LaYCu2S4 (P-3m1, trigonal) was studied in GGA-PBEsol, where its conduction-band effective mass equals 0.79 mₑ.